Calculated properties

* gaseous Mg(tBu)2, name: bis(tert-butyl)magnesium: binary-encounter-Bethe (BEB) theory on Hartree-Fock orbitals with an ωB97M-V threshold (remark: not checked against measurements) electron-impact ionization rate coefficient (Maxwellian electrons, kT = 2 eV) 1.1e-15 m³/s, electron-impact ionization rate coefficient (Maxwellian electrons, kT = 3 eV) 6.9e-15 m³/s, electron-impact ionization rate coefficient (Maxwellian electrons, kT = 5 eV) 3.8e-14 m³/s, electron-impact ionization rate coefficient (Maxwellian electrons, kT = 10 eV) 1.8e-13 m³/s
* amorphous In-Ga-Zn oxide (In:Ga:Zn = 10:1:1), In atom (bonded to 5 O at 2.08 to 2.19 Å), defect-free, quenched sample 5: HSE06 on r2SCAN geometries (remark: such values missed their lab check, which had only other elements; a learned potential made the glass) quadrupole coupling C_Q of ¹¹⁵In 241 MHz
* ordered Hf₀.₅Zr₀.₅O₂ (space group Pc, monoclinic), complex of Al on the Hf site and Ta on the Hf site, polar orthorhombic phase, Hf and Zr in alternate (001) planes, charge -1, spin 1/2, about C1 symmetry, nucleus: O with 1 Al at 2.05 Å, 2 Zr at 2.15 to 2.31 Å and 1 Ta at 2.26 Å, 2.26 Å from the atom with the most spin: HSE06 isotropic ¹⁷O hyperfine coupling a -0.37 MHz, axial ¹⁷O hyperfine coupling b (A∥ = a + 2b) -4.14 MHz, quadrupole coupling eQVzz/h of ¹⁷O -1.32 MHz, field-gradient asymmetry η 0.25, net spin on the atom (in its Voronoi cell) 0.037 electrons, net p spin on the atom (in its PAW sphere) 0.010 electrons
* (100)-oriented Si₀.₅Ge₀.₅ in the 2×1 dimer reconstruction with one chemisorbed Cl at every dimer atom, O atom (bonded to 2 Si of the surface; O-surface Si 1.62 to 1.64 Å) of reacted O3 (split into 2 × O (on Si) and O (on Ge and Si)), coverage 0.82 per nm²: r2SCAN ΔSCF on r2SCAN+rVV10 geometries (remark: not checked against measurements; one random arrangement of the alloy; other products may be lower) core-level O 1s binding-energy shift (relative to O bonded to O in gaseous O3) -4.51 eV, initial-state part of the O 1s shift (relative to O bonded to O in gaseous O3) -1.53 eV, final-state (screening) part of the O 1s shift (relative to O bonded to O in gaseous O3) -2.98 eV
* alpha-aluminium oxide, Re on the Al site, net spin 0 μB at charge +4 and 1 μB at charge +3: HSE06 (remark: an unsure charge correction; such values missed their lab check) relaxation energy (charge +4, from the geometry of charge +3) 1.09 eV, Huang Rhys factor (charge +4, from the geometry of charge +3) 14, effective phonon energy (charge +4, along the +4/+3 configuration coordinate) 66 meV, relaxation energy (charge +3, from the geometry of charge +4) 1.11 eV, Huang Rhys factor (charge +3, from the geometry of charge +4) 14, effective phonon energy (charge +3, along the +4/+3 configuration coordinate) 66 meV
* reaction Ru(CH3)Cp(CO)2* → RuCp(CO)2* + CH3* on Ru(0001) precovered with 10.1 O per nm², 1.59 nm² cell: RPBE//rev-vdW-DF2 (remark: the reactant is unbound in this method, so this means little; the top lies below the separated reactants or products) activation barrier from the adsorbed reactant -0.02 eV
* wurtzite AlN:Mg,Zr (12.5 cation% Mg, 12.5 cation% Zr, substituted as whole cation columns along c), stress-free, Al36Mg6Zr6N48 cell, uniform polarization reversal through the layered hexagonal structure: r2SCAN+rVV10 (remark: not checked against measurements) switching barrier 154.1 meV per formula unit, energy of the reversed state relative to the start, with the dopants left in place 4.2 meV per formula unit, spontaneous polarization (half the charge switched along c) 115.2 μC/cm²
* Be-doped Si (Fd-3m, 3.9×10²⁰ cm⁻³, 0.781 at.% substitutional Be), periodic array of neutral dopants, at the undoped r2SCAN lattice, no spin-orbit coupling: LAK on r2SCAN geometries (remark: not checked against measurements) Fermi level below the valence band edge 0.206 eV, Fermi level below the conduction band edge 1.236 eV
* near-interface H_i at the Al₀.₂₅Ga₀.₇₅N(0001)/Al₂O₃ interface, 2.4 Å into the Al0.25Ga0.75N from interface 2, the N face, (000-1), of Al0.25Ga0.75N against Al2O3, bonded to 1 N at charge +1, bonded to 2 Al + 1 Ga at charge -1, Fermi level at the VBM of Al0.25Ga0.75N, against H2 molecules: HISS (remark: one site in one model; not checked against measurements) formation energy (charge +1) -2.21 eV, formation energy (charge 0) 3.06 eV, formation energy (charge -1) 5.34 eV
* In on Mo's site in free-standing monolayer 2H-MoTe2: HSE06 (remark: r2SCAN+rVV10 and HSE06 give different structures; such sites, shapes and spins missed their lab check) distance from the In atom to its nearest neighbour, Te (charge +1) 2.85 Å, Bader charge of the In atom (charge +1) 0.81 e
* hexagonal lanthanum(III) oxide, complex of Sr on the La site and Zr on the La site, charge 0: r²SCAN Bader charge of O (one atom 1.3 Å from the defect's centre) -1.36 e, Bader charge of O (one atom 1.7 Å from the defect's centre) -1.37 e, Bader charge of O (mean over 2 atoms 2.9 Å from the defect's centre) -1.36 e, Bader charge of O (mean over 2 atoms 3.1 Å from the defect's centre) -1.39 e, Bader charge of La (one atom 3.2 Å from the defect's centre) 2.09 e, Bader charge of O (mean over 2 atoms 3.5 Å from the defect's centre) -1.45 e
* 2H-aluminum nitride, Au on the Al site, charge -1, spin 1/2, about C3v symmetry, nucleus: N with 4 Al at 1.88 to 1.91 Å, 4.78 Å from the atom with the most spin, mean of 3 alike: DD-PBE0 on HSE06 geometries isotropic ¹⁴N hyperfine coupling a 2.38 MHz, axial ¹⁴N hyperfine coupling b (A∥ = a + 2b) 0.81 MHz, quadrupole coupling eQVzz/h of ¹⁴N -0.14 MHz, net spin on the atom (in its Voronoi cell) 0.014 electrons
* aluminium phosphide (space group F4̄3m, cubic), Cd_Al substitutional defect at a 30° Shockley partial with P core, Burgers vector 1/6⟨112⟩, line along ⟨110⟩, glide plane (111), core structure: glide set, with its core atoms paired along the line, one defect per 15.5 Å of line: HSE06 on r2SCAN geometries (remark: not checked against measurements) most stable charge state (at the core, Fermi level at mid-gap) -1 e, most stable charge state (in the bulk, Fermi level at mid-gap) -1 e, transition level above the bulk valence band (0/-1, in the bulk) 0.32 eV
* (101) surface of α-cristobalite SiO₂ with 4.9 Q³ silanols/nm², band of the antisymmetric deformation of CH3 bonded to Si (6 modes per cell) at the reacting site before the step O-SiMe3* + InMe3 → O-InMe2* + SiMe4 (earlier: SiMe3(NMe2) binds at O-H and loses NMe2 as HNMe2), 1.6 nm² cell: GGA-PBEsol (remark: such values missed their lab check in r2SCAN+rVV10) harmonic wavenumber (intensity-weighted mean) 1388 cm-1
* rutile germanium oxide, Hg on the Ge site, charge -1, spin 1/2, about D2h symmetry, nucleus: O with 2 Ge at 1.78 Å and 1 Hg at 2.15 Å, 2.15 Å from the atom with the most spin, mean of 2 alike: DD-PBE0 on HSE06 geometries isotropic ¹⁷O hyperfine coupling a 14.5 MHz, axial ¹⁷O hyperfine coupling b (A∥ = a + 2b) 0.48 MHz, quadrupole coupling eQVzz/h of ¹⁷O 6.77 MHz, net spin on the atom (in its Voronoi cell) -0.009 electrons
* monoclinic hafnium dioxide, complex of F on the O site and Nb on the Hf site, in its lowest form at each charge: DD-r2SCAN (remark: the pair may not be bound; not checked against measurements) lowest principal value of the elastic dipole (positive if it expands the crystal) (charge +2, Fermi level at the valence band top) -11.6 eV, middle principal value of the elastic dipole (positive if it expands the crystal) (charge +2, Fermi level at the valence band top) -0.6 eV, highest principal value of the elastic dipole (positive if it expands the crystal) (charge +2, Fermi level at the valence band top) -0.4 eV
* 3R-MoS2 (space group R3m), Ir on Mo's site: DD-RSH-CAM (remark: spin-orbit coupling matters here, and is left out; less sure for a partly filled d or f shell; a charge may not be stable) transition level above valence band (-1/-2) 1.23 eV, transition level below conduction band (-1/-2) 0.09 eV
* nickel disilicide (space group Fm3̄m, cubic), vacancy-mediated Si self-diffusion, self-diffusion, rich limits set by the pure elements or spontaneous vacancies, ignoring other compounds: PBEsol on r2SCAN geometries (remark: the same calculation in r2SCAN missed its lab check; an upper bound; diffusion in real samples may be far faster) activation energy of diffusion with equilibrium vacancies (Ni-rich) 1.27 eV, activation energy of diffusion with equilibrium vacancies (Si-rich) 1.95 eV
* zinc-blende gallium(III) phosphide (space group F4̄3m, cubic), complex of Mg on the Ga site and a P monovacancy, in its lowest form at each charge: DD-r2SCAN (remark: not checked against measurements) lowest principal value of the elastic dipole (positive if it expands the crystal) (charge -1, Fermi level at the valence band top) -10.8 eV, middle principal value of the elastic dipole (positive if it expands the crystal) (charge -1, Fermi level at the valence band top) -9.2 eV, highest principal value of the elastic dipole (positive if it expands the crystal) (charge -1, Fermi level at the valence band top) 0.1 eV
* O_1 on clean InP(110): GGA-PBEsol (remark: not checked against measurements) adsorption energy from the free atom (negative if bound) -5.166 eV
* reaction SiH4* → SiH3* + H* on Si-terminated IrSi(011) (axes b < a < c) precovered with 2.5 CH2CHCH2 per nm², 1.57 nm² cell: r2SCAN+rVV10//rev-vdW-DF2 (remark: the same calculation in rev-vdW-DF2 missed its lab check on clean surfaces' barriers; any barrier to entering the layer is left out; the top lies below the separated reactants or products) energy of the transition state relative to the gas-phase reactant -0.25 eV
* first transition state in the aqueous cleavage of the Si-Si bond of SiH(OH)-SiH2 in the ring SiH(OH)(SiH2)5 (a cluster model of amorphous silicon) by F⁻, 3 further explicit waters, etchant at 1 mol/L, associative path; at this point: Si-F forms: B3LYP-D4/C-PCM Si-Si distance (bond to the leaving group) 2.347 Å, magnitude of the imaginary frequency 90 cm-1, Si-F distance (forming bond) 2.197 Å, angle between the forming bond and the bond to the leaving group 81 degrees
* CH₂CHCHCH₂ on Si-terminated h-MoSi₂(101̄1): r2SCAN+rVV10//rev-vdW-DF2 (remark: the same calculation in rev-vdW-DF2 missed its lab check) adsorption energy (negative if bound) -1.77 eV, formation energy (against CH4(g) and H2(g)) 3.57 eV
* aqueous cleavage of the Si-Sb bond of SiF3-SbH2 (a cluster model of antimony-doped silicon) by F⁻, 3 further explicit waters, etchant at 1 mol/L, associative path: ωB97M-V/SMD//B3LYP-D4 (remark: this method missed its lab check; the change with temperature is unreliable; rough, as its top isn't a saddle) Gibbs energy barrier at 80 °C (largest rise from the reactants or any minimum reached first) 44.3 kJ/mol, log10 of the Eyring rate per bond in s⁻¹ (80 °C, 1 mol/L of etchant) 6.3
* non-crystalline In-Zn oxide of metal composition In:Zn = 1:3, O atom (bonded to 3 In and 1 Zn at 1.98 to 2.26 Å), defect-free, quenched sample 7: HSE06 on r2SCAN geometries (remark: such values missed their lab check; a learned potential made the glass; the sign means little, as η is near 1) quadrupole coupling C_Q of ¹⁷O 2.40 MHz
* aqueous-phase oxidative attack of H₂O₂ on the Ge–Ge bond of a GeH₂(GeH₃)-GeH₃ cluster representing germanium, 4 further explicit waters, etchant at 1 mol/L, one-step oxidation: ωB97M-V/SMD//B3LYP-D4 (remark: this method missed its lab check; the change with temperature is unreliable; ωB97M-V's barriers for Ge and SiGe are far above those from measured etch rates) Gibbs energy barrier at 80 °C (largest rise from the reactants or any minimum reached first) 176.3 kJ/mol, log10 of the Eyring rate per bond in s⁻¹ (80 °C, 1 mol/L of etchant) -13.2
* trimolybdenum silicide (space group Pm3̄n, cubic), freestanding 0.92-nm-thick (100)-oriented thin film, 7 atomic layers, both faces Mo/Si-terminated, 300 K, current along the less conductive in-plane <100> axis: PBEsol on rescaled r2SCAN geometries (remark: not checked against measurements) ballistic conductance per width 8.51 G₀/nm, ballistic conductance per cross-sectional area 0.723 ×10¹⁵ S/m², ratio to the bulk's ballistic conductance per area 0.892, ratio to the bulk's conductivity (at the same constant relaxation time) 0.578
* dititanium nitride (space group P4₂/mnm, tetragonal), Fe diffusing by the vacancy mechanism, on Ti's site, paired with a vacancy of Ti: PBEsol on r2SCAN geometries (remark: not checked against measurements) solute-vacancy binding energy (positive if they attract) 0.49 eV
* aqueous species Ca(C₆H₅O₂)(H₂O)₅⁺, pentagonal bipyramidal, singlet, ligand bound by 1 phenolic O and 1 phenolic OH, protonated at coordinated phenolic O; ligand, in any protonation state: catecholate: ωB97M-V/SMD//B3LYP-D4 with 12 explicit outer waters total intrinsic atomic orbital charge on the outer waters 0.29 e
* Zn substituting for Sc at the Σ5 (310)[001] symmetric tilt grain boundary in L12 Al₃Sc, 1.89 solute atoms per nm²: PBEsol + Landauer transport (remark: the same calculation in r2SCAN missed its lab check on pure metals' clean boundaries; may not be converged) specific resistance added to the clean boundary's -0.14 fΩ m², specific resistance 1.62 fΩ m², mean electron reflection probability 48.4 %, Landauer conductance per area 0.2998 ×10¹⁵ S/m²
* cassiterite (stannic oxide), complex of Sb on the Sn site and a Sn monovacancy, in its lowest form at each charge: HSE06 (remark: not checked against measurements) relaxation volume (charge -3, Fermi level at the valence band top) 6.4 Å³, relaxation volume (charge -3, Fermi level at the conduction band bottom) -20.1 Å³, slope of the formation energy with tensile biaxial strain in the (001) plane (charge -3, Fermi level at the valence band top) -135 meV/%, slope of the formation energy with tensile strain under uniaxial stress along [100] (charge -3, Fermi level at the valence band top) -28 meV/%
* the intermediate in the aqueous cleavage of the Si-O bond of Si-OH at a bridgehead of the cage Si(OSiH2O)3SiH (a cluster model of SiO2) by OH⁻, 3 further explicit waters, etchant at 1 mol/L, associative path; at this point: adduct: B3LYP-D4/C-PCM Si-O distance (bond to the leaving group) 1.691 Å